DFT (PBEsol) run on CsPbBr3 [R-3c] (remark: without LO-TO splitting) finished: ω_max(Γ) = 157 cm⁻¹
DFT (PBEsol) run on VW2Mo5 [I4/mmm, tetragonal] (remark: without LO-TO splitting) finished: ω_max(Γ) = 274 cm⁻¹